Relaxed structures from a DFT study of a Si vacancy near the interface of HfSiO4 on Si(001)

They can include metastable forms and reference structures, such as a clean host or a free molecule. Learned potentials proposed many of the starting structures, and made any amorphous part.

A periodic cell (H4Hf19O88Si122, charge -1, net moment 1 μB), relaxed in HSE06:
233
Lattice="10.8885 0 0 0 10.8885 0 -1.2979 0.0441 32.6726" pbc="T T T"
O 1.243 3.906 0.131
O 3.615 6.783 0.12
O 9.279 1.381 0.189
Si 0.283 5.182 0.531
Si 4.843 5.738 0.485
Si 5.66 10.222 0.513
Si 10.386 0.308 0.747
Si 8.147 2.458 0.683
Si 7.459 8.627 0.693
Si 2.31 2.846 0.811
Si 2.569 7.883 0.778
Si 9.37 4.128 1.805
Si 6.476 6.837 1.834
Si 6.544 1.202 1.852
Si 3.855 9.506 1.89
Si 9.23 9.531 1.944
Si 3.88 4.107 1.961
Si 1.071 1.376 2.106
Si 1.145 6.668 2.143
Si 7.917 5.452 3.126
Si 5.223 2.646 3.215
Si 5.139 8.124 3.304
Si 10.599 8.139 3.285
Si 2.494 10.853 3.293
Si 10.622 2.794 3.377
Si 7.946 10.885 3.371
Si 2.534 5.336 3.478
Si 6.608 4.049 4.538
Si 3.819 1.362 4.647
Si 9.225 6.769 4.602
Si 1.099 9.51 4.643
Si 6.528 9.499 4.638
Si 9.344 1.363 4.746
Si 3.848 6.797 4.724
Si 1.135 3.971 4.826
Si 7.927 2.733 5.995
Si 5.247 5.405 5.954
Si 10.613 5.436 5.995
Si 7.882 8.136 5.971
Si 2.444 8.168 6.013
Si 5.182 10.891 5.979
Si -0.101 0.02 6.144
Si 2.458 2.528 6.207
Si 6.517 1.402 7.324
Si 3.836 4.091 7.301
Si 1.044 6.835 7.34
Si 6.567 6.762 7.35
Si 3.814 9.545 7.321
Si 9.244 9.537 7.277
Si 9.322 4.032 7.374
Si 1.417 1.008 7.922
Si 7.884 0.022 8.635
Si 2.439 5.465 8.631
Si 5.162 2.768 8.684
Si 7.933 5.418 8.726
Si -0.321 8.21 8.668
Si 5.166 8.171 8.671
Si -0.185 2.642 8.757
Si 3.578 1.419 9.728
Si 1.03 9.786 9.735
Si 9.168 1.404 10.043
Si 1.083 4.155 10.039
Si 3.732 6.869 10.007
Si 9.218 6.88 10.033
Si 6.492 9.593 10.005
Si 6.483 4.13 10.055
Si 5.019 0.124 11.192
Si 2.348 8.351 11.226
Si -0.338 0.02 11.306
Si 2.498 2.801 11.314
Si -0.288 5.541 11.35
Si 7.798 2.744 11.407
Si 5.1 5.522 11.373
Si 7.842 8.234 11.388
Si 1.075 1.416 12.556
Si 9.219 4.155 12.632
Si 3.78 9.623 12.606
Si 6.371 1.382 12.734
Si 1.049 6.93 12.7
Si 6.46 6.871 12.726
Si 9.2 9.599 12.747
Si 3.796 4.158 12.777
Si 2.409 0.084 13.934
Si -0.254 2.787 13.873
Si 7.821 5.439 14.005
Si 7.768 0.019 14.11
Si 2.431 5.562 14.098
Si -0.354 8.22 14.105
Si 5.119 8.312 14.051
Si 5.112 2.786 14.19
Si 9.248 1.485 15.207
Si 1.033 4.103 15.336
Si 1.119 9.611 15.337
Si 9.06 6.866 15.382
Si 3.625 1.42 15.453
Si 6.572 4.107 15.531
Si 3.824 6.935 15.463
Si 6.471 9.537 15.619
Si -0.184 0.239 16.511
Si -0.528 5.338 16.517
Si 5.588 5.93 16.634
Si 8.333 2.997 16.744
Si 1.963 2.49 16.817
Si 7.294 7.587 16.836
Si 2.705 8.573 16.761
Si 4.856 10.834 16.778
O 9.345 4.228 17.179
O 0.828 1.336 17.26
O 3.806 9.687 17.496
O 0.28 6.197 17.638
H 9.952 10.39 17.557
H 5.182 5.59 18.021
O 5.324 0.844 18.08
O 8.208 2.095 18.074
O 2.057 8.231 18.232
O 2.316 2.983 18.323
O 7.61 7.569 18.458
Hf 0.575 7.184 19.256
O 3.14 0.673 19.61
Si 4.771 1.026 19.58
O 9.911 8.581 19.743
O -0.323 0.475 19.81
Hf 3.184 9.438 19.823
Hf 8.827 1.755 19.923
Hf 1.511 2.131 19.957
O 9.795 5.908 19.987
O 4.137 7.757 20.041
O -0.132 3.282 20.136
O 5.077 2.471 20.211
O 4.333 5.074 20.243
O 7.5 0.421 20.285
O 1.941 6.274 20.274
Hf 8.229 7.318 20.317
O 1.268 9.246 20.295
O 8.316 3.661 20.444
O 5.194 10.566 20.445
Si -0.231 9.865 20.471
Si 9.703 4.415 20.703
Si 3.504 6.401 20.697
Si 4.238 3.645 20.994
O 2.699 3.199 21.067
O 7.583 9.009 21.24
Si 6.614 10.388 21.413
O 7.052 6.252 21.641
O 1.378 0.974 21.879
O 3.164 9.783 22.03
O -0.619 9.92 22.033
O 9.325 1.67 22.097
O 9.958 4.762 22.274
O 3.605 6.625 22.274
O 9.283 7.386 22.328
O 4.898 3.897 22.489
O 6.913 0.578 22.638
O 5.733 9.266 22.587
Si 2.656 0.31 22.696
O 3.815 1.371 22.932
Si 8.016 1.676 23.111
Si 9.655 6.064 23.197
Hf 7.339 8.025 23.164
Hf -0.191 0.4 23.293
Hf 6.555 5.059 23.309
Hf 4.121 8.222 23.308
O 7.325 3.113 23.359
O 5.731 6.978 23.863
O 8.249 5.915 24.033
O 2.087 7.988 24.028
O 1.839 10.895 24.078
Hf 4.584 2.693 24.195
O 0.037 6.205 24.161
O 8.899 0.997 24.342
O 7.856 9.131 24.653
Si 1.332 6.822 24.882
O -0.241 10.036 24.94
O 5.68 1.319 25.024
O 5.639 4.395 25.167
O 2.41 5.659 25.235
O 3.963 9.203 25.181
O 3.03 3.131 25.331
Hf 1.74 9.438 25.715
Hf 8.861 10.316 25.796
Si 2.534 4.387 26.227
O 0.945 7.691 26.188
Si 5.913 1.096 26.584
Si 4.511 9.268 26.713
O 7.443 0.666 26.931
O -1.061 1.157 26.985
O 1.091 4.246 26.97
O 5.631 8.159 27.085
O 5.056 10.732 27.075
Hf 5.722 4.42 27.216
O 1.202 10.642 27.193
O 5.634 2.494 27.309
O 8.992 9.173 27.415
O 3.606 4.609 27.454
O 3.15 9.111 27.547
Si 0.209 0.754 27.845
O 7.639 4.693 27.758
O 1.13 1.986 28.436
Si 5.8 7.636 28.636
Hf 8.413 1.065 28.698
O 5.2 6.124 28.665
Hf 0.606 4.068 28.812
O 9.575 3.175 28.906
Si 8.494 8.867 28.913
Si 8.652 4.562 29.011
O 7.389 7.668 28.987
O 3.543 0.822 29.102
O -0.917 5.569 29.1
O -0.576 0.262 29.206
O 7.861 10.235 29.487
Si 2.312 1.666 29.611
O 5.263 3.787 29.595
O 4.913 8.544 29.609
Hf 3.695 5.014 29.744
O 1.619 5.682 29.684
Hf 3.368 9.767 29.74
O 7.18 2.048 29.797
O -1.073 8.467 29.838
O 2.415 3.28 29.911
O 1.639 8.761 29.985
O 7.734 4.516 30.351
Si 6.565 3.363 30.468
Hf 0.174 6.971 30.465
O 1.587 0.634 30.636
Hf 0.2 10.062 30.78
O 3.975 5.351 31.629
O 3.898 10.253 31.621
O -0.932 6.046 31.785
O 6.163 3.145 32.007
H 6.588 8.285 31.993
O 0.413 8.372 32.103
O -1.012 10.752 32.099
H 1.701 2.192 32.378

A periodic cell (H4Hf19O88Si122), relaxed in HSE06:
233
Lattice="10.8885 0 0 0 10.8885 0 -1.2979 0.0441 32.6726" pbc="T T T"
O 9.262 1.417 0.223
O 1.234 3.939 0.163
O 3.597 6.785 0.159
Si 0.272 5.224 0.516
Si 4.827 5.747 0.519
Si 5.61 10.249 0.497
Si 8.114 2.494 0.671
Si 7.414 8.66 0.712
Si 10.364 0.331 0.756
Si 2.562 7.918 0.77
Si 2.317 2.929 0.887
Si 6.458 1.253 1.8
Si 9.332 4.188 1.755
Si 6.426 6.88 1.876
Si 3.841 9.524 1.913
Si 9.181 9.577 1.958
Si 1.073 1.402 2.108
Si 3.843 4.196 2.107
Si 1.116 6.739 2.117
Si 7.88 5.479 3.113
Si 7.829 0.053 3.312
Si 5.177 2.619 3.286
Si 10.595 2.862 3.305
Si 10.568 8.169 3.269
Si 2.481 10.863 3.316
Si 5.103 8.17 3.372
Si 2.513 5.562 3.556
Si 6.536 4.11 4.534
Si 9.189 1.474 4.591
Si 9.222 6.778 4.567
Si 1.061 9.537 4.642
Si 1.113 4.09 4.714
Si 6.525 9.524 4.675
Si 3.854 1.206 4.778
Si 3.774 7.045 4.939
Si 10.55 0.067 5.882
Si 7.921 8.141 5.938
Si 2.465 2.667 6.003
Si 7.862 2.796 5.964
Si 5.189 5.48 5.964
Si 10.593 5.467 5.966
Si 2.358 8.508 6.34
Si 5.212 10.648 6.264
Si 1.058 1.305 7.293
Si 6.554 1.373 7.307
Si 3.826 4.09 7.293
Si 9.246 4.11 7.329
Si 6.555 6.834 7.314
Si 1.025 6.852 7.326
Si 9.256 9.551 7.271
Si 5.226 8.452 8.422
Si 2.377 10.545 8.363
Si 7.945 0.047 8.641
Si 5.151 2.694 8.633
Si 2.462 5.501 8.6
Si -0.252 2.734 8.669
Si 7.867 5.438 8.708
Si 10.531 8.154 8.672
Si 3.776 1.181 9.792
Si 3.817 6.982 9.839
Si 9.253 1.397 10.017
Si 1.147 4.109 9.969
Si 6.475 4.068 10.022
Si 9.221 6.8 10.041
Si 1.036 9.483 9.988
Si 6.589 9.569 9.978
Si 2.514 2.663 11.222
Si 5.176 0.015 11.289
Si -0.234 5.455 11.325
Si 5.132 5.545 11.268
Si 2.434 8.166 11.345
Si -0.293 10.892 11.328
Si 7.844 2.705 11.38
Si 7.879 8.167 11.383
Si 1.126 1.367 12.574
Si 9.253 4.105 12.617
Si 3.839 9.548 12.648
Si 3.833 4.101 12.658
Si 1.091 6.787 12.745
Si 6.479 6.822 12.711
Si 9.239 9.545 12.733
Si 6.47 1.343 12.766
Si 2.465 0.034 13.944
Si -0.222 2.741 13.87
Si 7.856 5.397 13.982
Si 5.156 2.763 14.14
Si 2.483 5.434 14.1
Si -0.306 8.156 14.085
Si 5.164 8.239 14.083
Si 7.835 10.847 14.132
Si 9.308 1.426 15.217
Si 1.067 4.029 15.35
Si 1.165 9.544 15.318
Si 3.684 1.392 15.436
Si 9.093 6.82 15.365
Si 6.614 4.062 15.504
Si 3.86 6.849 15.471
Si 6.52 9.481 15.628
Si -0.129 0.166 16.508
Si -0.49 5.298 16.511
Si 5.637 5.867 16.639
Si 8.371 2.947 16.733
Si 2.007 2.426 16.818
Si 7.335 7.534 16.841
Si 2.741 8.516 16.759
Si 4.9 10.792 16.769
O 0.901 1.245 17.244
O 9.374 4.188 17.154
O 3.844 9.641 17.45
H 10.003 10.316 17.548
O 0.305 6.17 17.624
H 5.247 5.502 18.023
O 5.35 0.801 18.073
O 8.232 2.053 18.06
O 2.079 8.204 18.223
O 2.339 2.942 18.315
O 7.649 7.523 18.454
Hf 0.596 7.158 19.255
O 3.163 0.642 19.596
Si 4.794 0.997 19.575
O 9.929 8.553 19.739
O -0.311 0.445 19.799
Hf 8.844 1.724 19.924
Hf 3.205 9.416 19.856
Hf 1.536 2.106 19.969
O 9.823 5.882 19.983
O 4.162 7.733 20.025
O -0.105 3.257 20.134
O 5.097 2.446 20.198
O 4.358 5.052 20.239
O 7.511 0.397 20.282
O 1.967 6.253 20.266
Hf 8.251 7.288 20.33
O 1.283 9.215 20.291
O 8.342 3.636 20.426
O 5.21 10.539 20.447
Si -0.216 9.838 20.468
Si 9.727 4.389 20.701
Si 3.531 6.381 20.692
Si 4.266 3.622 20.989
O 2.725 3.179 21.062
O 7.598 8.984 21.24
Si 6.63 10.364 21.417
O 7.068 6.227 21.644
O 1.396 0.95 21.865
O 3.18 9.764 22.028
O -0.602 9.898 22.029
O 9.339 1.647 22.085
O 9.972 4.737 22.273
O 3.627 6.617 22.267
O 9.301 7.361 22.32
O 4.918 3.874 22.486
O 6.927 0.561 22.636
O 5.748 9.245 22.59
Si 2.67 0.293 22.693
O 3.824 1.357 22.927
Si 8.032 1.66 23.104
Si 9.673 6.041 23.196
Hf 7.357 8.002 23.169
Hf -0.18 0.381 23.289
Hf 6.573 5.034 23.317
Hf 4.143 8.199 23.323
O 7.354 3.101 23.353
O 5.747 6.96 23.872
O 8.266 5.901 24.033
O 2.106 7.982 24.03
O 1.847 10.883 24.07
Hf 4.57 2.687 24.199
O 0.056 6.192 24.156
O 8.916 0.983 24.333
O 7.871 9.118 24.649
Si 1.345 6.818 24.881
O -0.232 10.026 24.94
O 5.664 1.312 25.029
O 5.64 4.378 25.165
O 2.428 5.661 25.239
O 3.974 9.208 25.185
O 3.021 3.127 25.339
Hf 1.743 9.438 25.713
Hf 8.867 10.31 25.792
Si 2.534 4.388 26.232
O 0.952 7.69 26.185
Si 5.911 1.095 26.587
Si 4.517 9.272 26.716
O 7.444 0.662 26.917
O -1.058 1.166 26.973
O 1.085 4.26 26.966
O 5.636 8.164 27.093
O 5.05 10.739 27.099
Hf 5.714 4.419 27.22
O 1.219 10.668 27.178
O 5.644 2.493 27.315
O 8.991 9.174 27.415
O 3.602 4.607 27.464
O 3.154 9.107 27.55
Si 0.216 0.771 27.832
O 7.628 4.715 27.759
O 1.119 2.006 28.447
Si 5.8 7.641 28.643
Hf 8.415 1.079 28.68
O 5.189 6.133 28.678
Hf 0.603 4.092 28.807
O 9.573 3.201 28.895
Si 8.486 8.882 28.913
Si 8.649 4.585 29.005
O 7.388 7.678 28.999
O 3.492 0.825 29.14
O -0.921 5.595 29.099
O -0.575 0.269 29.19
O 7.854 10.256 29.476
Si 2.275 1.691 29.65
O 5.258 3.799 29.588
O 4.916 8.55 29.62
O 1.623 5.715 29.677
Hf 3.362 9.758 29.709
O 7.187 2.061 29.788
Hf 3.689 5.026 29.763
O -1.086 8.493 29.846
O 2.4 3.308 29.925
O 1.611 8.807 29.954
O 7.732 4.531 30.349
Hf 0.173 7.007 30.438
Si 6.564 3.376 30.451
O 1.517 0.727 30.71
Hf 0.187 10.107 30.787
O 3.831 10.238 31.619
O 3.95 5.338 31.669
O -0.921 6.083 31.779
O 6.144 3.155 31.984
H 6.535 8.27 32.025
O 0.438 8.409 32.087
O -1.06 10.749 32.108
H 1.826 2.328 32.498

A periodic cell (H4Hf19O88Si122, charge -3, net moment 1 μB), relaxed in HSE06:
233
Lattice="10.8885 0 0 0 10.8885 0 -1.2979 0.0441 32.6726" pbc="T T T"
O 1.174 3.98 0.128
O 3.533 6.857 0.084
O 9.224 1.47 0.184
Si 0.219 5.261 0.529
Si 4.768 5.827 0.501
Si 5.574 10.291 0.519
Si 8.075 2.53 0.678
Si 7.371 8.708 0.724
Si 10.303 0.376 0.756
Si 2.511 7.966 0.783
Si 2.26 2.962 0.85
Si 6.435 1.296 1.82
Si 9.279 4.228 1.777
Si 6.378 6.935 1.887
Si 3.796 9.571 1.923
Si 3.795 4.257 2.023
Si 9.11 9.634 1.993
Si 1.02 1.44 2.085
Si 1.057 6.78 2.123
Si 7.841 5.539 3.144
Si 5.157 2.754 3.209
Si 2.431 0.039 3.308
Si 10.548 2.883 3.317
Si 10.505 8.221 3.286
Si 7.743 0.075 3.397
Si 5.06 8.216 3.396
Si 2.473 5.567 3.521
Si 3.804 1.433 4.631
Si 9.178 1.478 4.637
Si 6.521 4.157 4.568
Si 9.129 6.868 4.629
Si 1.042 9.542 4.635
Si 1.043 4.149 4.72
Si 6.342 9.627 4.804
Si 3.74 7.008 4.901
Si 10.592 0.084 5.929
Si 2.409 2.736 5.995
Si 7.852 2.814 5.996
Si 5.173 5.516 6.013
Si 10.54 5.52 5.994
Si 7.793 8.223 6.031
Si 4.891 0.056 6.219
Si 2.392 8.47 6.261
Si 1.28 1.155 7.32
Si 6.502 1.401 7.303
Si 3.823 4.091 7.326
Si 1.049 6.856 7.323
Si 9.264 9.564 7.304
Si 9.27 4.094 7.367
Si 6.436 6.909 7.447
Si 3.057 10.271 8.052
Si 7.88 0.012 8.647
Si -0.166 2.632 8.638
Si 2.458 5.48 8.646
Si 5.191 2.735 8.695
Si 7.886 5.476 8.732
Si -0.273 8.195 8.693
Si 4.963 8.381 8.733
Si 3.859 1.156 9.807
Si 1.317 9.502 9.834
Si 9.294 1.321 9.996
Si 1.167 4.046 9.99
Si 6.575 9.502 10.047
Si 6.558 4.062 10.07
Si 3.828 6.795 10.058
Si 9.293 6.818 10.051
Si 2.585 2.622 11.23
Si -0.151 10.813 11.225
Si 5.238 0.022 11.348
Si -0.195 5.43 11.337
Si 7.922 2.655 11.391
Si 5.195 5.43 11.4
Si 2.445 8.127 11.398
Si 7.94 8.152 11.417
Si 1.169 1.325 12.55
Si 9.302 4.078 12.637
Si 3.878 4.011 12.737
Si 3.879 9.524 12.668
Si 9.349 9.525 12.717
Si 6.55 1.312 12.818
Si 1.119 6.757 12.795
Si 6.541 6.801 12.759
Si -0.16 2.702 13.843
Si 2.496 10.896 13.933
Si 7.91 5.368 13.995
Si 2.532 5.4 14.116
Si -0.263 8.134 14.123
Si 5.213 8.226 14.089
Si 7.937 10.815 14.143
Si 5.213 2.698 14.194
Si 9.388 1.418 15.234
Si 1.112 3.98 15.342
Si 1.215 9.546 15.345
Si 9.136 6.79 15.389
Si 3.708 1.335 15.453
Si 6.667 4.036 15.515
Si 3.912 6.828 15.469
Si 6.582 9.445 15.631
Si -0.056 0.178 16.545
Si -0.445 5.247 16.488
Si 5.682 5.841 16.626
Si 8.414 2.935 16.709
Si 2.794 8.482 16.724
Si 2.063 2.409 16.809
Si 7.366 7.5 16.815
Si 4.948 10.751 16.759
O 9.428 4.152 17.185
O 0.959 1.246 17.377
O 3.892 9.599 17.506
O 0.359 6.098 17.635
H 10.054 10.315 17.563
H 5.283 5.476 18.011
O 5.382 0.78 18.074
O 8.239 2.046 18.054
O 2.134 8.153 18.214
O 2.417 2.966 18.305
O 7.665 7.51 18.457
Hf 0.616 7.133 19.213
O 3.177 0.622 19.584
Si 4.807 0.98 19.557
O 9.954 8.53 19.734
Hf 3.225 9.381 19.727
O -0.312 0.436 19.795
Hf 8.849 1.722 19.888
Hf 1.532 2.063 19.855
O 9.83 5.869 19.978
O -0.103 3.234 20.107
O 4.164 7.716 20.087
O 5.101 2.426 20.201
O 1.314 9.239 20.24
O 7.528 0.387 20.277
O 4.332 5.034 20.255
O 1.949 6.247 20.296
Hf 8.268 7.281 20.297
O 8.348 3.627 20.433
Si -0.191 9.826 20.444
O 5.223 10.524 20.436
Si 9.743 4.372 20.681
Si 3.511 6.361 20.72
O 2.703 3.123 21.023
Si 4.233 3.588 20.971
O 7.606 8.973 21.229
Si 6.638 10.355 21.395
O 7.065 6.216 21.638
O 1.382 0.931 21.849
O 3.185 9.751 22.031
O -0.582 9.871 22.009
O 9.342 1.636 22.084
O 9.993 4.723 22.258
O 3.606 6.579 22.302
O 9.295 7.346 22.33
O 4.888 3.853 22.476
O 6.923 0.551 22.623
O 5.756 9.236 22.578
Si 2.656 0.277 22.669
O 3.801 1.35 22.934
Si 8.024 1.655 23.086
Hf 7.349 7.99 23.146
Si 9.664 6.016 23.185
Hf -0.185 0.374 23.253
O 7.339 3.094 23.332
Hf 6.553 5.033 23.282
Hf 4.12 8.214 23.282
O 5.744 6.954 23.852
O 8.26 5.853 24.021
O 2.08 7.986 24.02
O 1.833 10.877 24.057
Hf 4.543 2.688 24.186
O 0.039 6.174 24.161
O 8.898 0.98 24.324
O 7.869 9.102 24.64
Si 1.323 6.823 24.872
O -0.249 10.027 24.927
O 5.651 1.321 25.016
O 5.617 4.375 25.16
O 2.41 5.671 25.235
O 3.964 9.207 25.157
O 2.99 3.133 25.329
Hf 1.724 9.445 25.698
Hf 8.852 10.312 25.77
Si 2.511 4.396 26.224
O 0.923 7.696 26.172
Si 5.891 1.1 26.573
Si 4.486 9.28 26.694
O 7.422 0.665 26.907
O 9.805 1.183 26.965
O 1.064 4.274 26.964
O 5.611 8.179 27.077
O 5.021 10.747 27.076
Hf 5.688 4.423 27.21
O 1.194 10.695 27.151
O 5.621 2.495 27.306
O 3.582 4.616 27.448
O 8.972 9.182 27.404
O 3.116 9.119 27.512
O 7.604 4.723 27.747
Si 0.191 0.785 27.823
O 1.089 2.024 28.441
Si 5.772 7.661 28.629
Hf 8.391 1.094 28.671
O 5.163 6.153 28.661
Hf 0.575 4.116 28.809
O 9.546 3.211 28.888
Si 8.467 8.894 28.903
Si 8.623 4.597 28.998
O 7.36 7.697 28.983
O 3.461 0.848 29.128
O -0.948 5.604 29.088
O -0.602 0.28 29.177
O 7.828 10.268 29.457
Si 2.244 1.711 29.645
O 5.231 3.819 29.572
O 4.883 8.574 29.595
O 1.593 5.734 29.669
Hf 3.335 9.789 29.742
O 7.155 2.082 29.767
Hf 3.663 5.055 29.763
O -1.11 8.506 29.84
O 2.374 3.329 29.915
O 1.59 8.837 29.965
O 7.701 4.545 30.336
Si 6.532 3.391 30.448
Hf 0.156 7.036 30.476
O 1.488 0.743 30.698
Hf 0.141 10.134 30.807
O 3.92 5.419 31.639
O 3.81 10.273 31.615
O -0.967 6.119 31.771
O 6.1 3.181 31.973
H 6.495 8.335 32.028
O 0.372 8.459 32.089
O -1.133 10.785 32.085
H 1.726 2.358 32.432
